{"formula": "Hf2TiV2S10", "sg": "P-3m1", "case": "neutral S vacancy (site 2 of 5), 45-atom cell", "xc": "rVV10", "density of electronic states g(E) within roughly 0.4 eV on either side of the Fermi level [states/eV per atom]": 0.472, "spin polarization P close to the Fermi level [%]": 67.66, "net μ_spin per cell [μB]": 7.998, "highest spin moment of any atom [μB]": 1.111}
{"formula": "CrPdAu₂", "sg": "#123", "case": "neutral Pd on the Au site, supercell size: 32 atoms", "xc": "PBEsol", "density of electronic states g(E) within roughly 0.4 eV on either side of the Fermi level [states/eV per atom]": 0.708, "spin polarization P close to the Fermi level [%]": 82.07, "net μ_spin per cell [μB]": 32.12, "highest spin moment of any atom [μB]": 3.569}
{"formula": "Co₂Os₂Ga", "sg": "#8", "xc": "r²SCAN", "density of electronic states g(E) within roughly 0.4 eV on either side of the Fermi level [states/eV per atom]": 1.044, "E_mix (ref. Os₄Ga and Co₄Ga, both I4/m) [meV/atom]": 94.95}
{"formula": "Ba₃In₃Ga₂", "sg": "#194", "case": "neutral interstitial N atom, supercell size: 32 atoms", "xc": "HISS", "density of electronic states g(E) within roughly 0.4 eV on either side of the Fermi level [states/eV per atom]": 0.365}
{"formula": "InSb-IV", "sg": "#63", "case": "vanadium on the In site (site 2 of 2), 1-in-12 replacement", "xc": "BEEF-vdW", "density of electronic states g(E) within roughly 0.4 eV on either side of the Fermi level [states/eV per atom]": 0.413, "spin polarization P close to the Fermi level [%]": 13.49, "net μ_spin per cell [μB]": 2.675, "highest spin moment of any atom [μB]": 2.426}
{"formula": "Zr₂Ru₃In", "sg": "#123", "case": "neutral interstitial C atom, supercell size: 24 atoms", "xc": "r²SCAN+D3(BJ)-ATM", "density of electronic states g(E) within roughly 0.4 eV on either side of the Fermi level [states/eV per atom]": 0.344}
{"formula": "Nb3MoCo8", "sg": "Cm", "case": "neutral Nb-on-Co antisite (site 6 of 6), 36-atom cell", "xc": "PBEsol", "density of electronic states g(E) within roughly 0.4 eV on either side of the Fermi level [states/eV per atom]": 1.404}
{"formula": "MgHfTi₂C", "sg": "#123", "case": "neutral vacancy on the Ti sublattice, supercell size: 30 atoms", "xc": "PBEsol", "density of electronic states g(E) within roughly 0.4 eV on either side of the Fermi level [states/eV per atom]": 0.724}
{"formula": "YZr₃Al₈", "sg": "#160", "case": "neutral interstitial B atom, supercell size: 36 atoms", "xc": "SG4", "density of electronic states g(E) within roughly 0.4 eV on either side of the Fermi level [states/eV per atom]": 0.436}
{"formula": "Ta4Nb3W", "sg": "P4/mmm", "case": "neutral Nb-on-Ta antisite (14-fold site), 32-atom cell", "xc": "r²SCAN", "density of electronic states g(E) within roughly 0.4 eV on either side of the Fermi level [states/eV per atom]": 1.217}
{"formula": "Zr4SnS8", "sg": "R-3m", "case": "Ta substituting for Zr (site 1 of 2), 1 in 8", "xc": "r²SCAN+SOC", "density of electronic states g(E) within roughly 0.4 eV on either side of the Fermi level [states/eV per atom]": 0.407}
{"formula": "Ti₆C₂O", "sg": "#136", "xc": "r²SCAN+D3(BJ)-ATM", "density of electronic states g(E) within roughly 0.4 eV on either side of the Fermi level [states/eV per atom]": 0.519}